{"compound": "beta-Ga2O3", "space_group": "C2/m", "system": "Se on O's site, on the O site with 3 Ga neighbours at a mean 1.91 Å, net spin 0 μB at charge +2 and 1 μB at charge +1", "method": "HSE06", "remark": "one charge is never the lowest (negative U)", "transition level ε(+2/+1) measured from the VBM [eV]": 1.95, "transition level ε(+2/+1) measured down from the CBM [eV]": 2.25}